Computed values

TiO₂:Sc,Sb (α-PbO₂ type, 1 Sc_Ti + 1 Sb_Ti per 16 f.u.), lowest arrangement found, stress-free by PBEsol (remark: the same calculation in r2SCAN+rVV10 missed its lab check; these methods wrongly put other TiO2 phases below rutile; the α-PbO2-type cell's phonons weren't tested) -> ΔE vs. rutile -22.7 meV per formula unit
anatase TiO2 with 1 P for Ti and 1 N for O in 16 formula units, lowest arrangement found, stress-free by r2SCAN+rVV10 (remark: this method missed its lab check; the rutile cell is partly reconstructed; the rutile cell can't hold a distortion that may lower it; these methods wrongly put other TiO2 phases below rutile) -> ΔE vs. rutile -11.4 meV per formula unit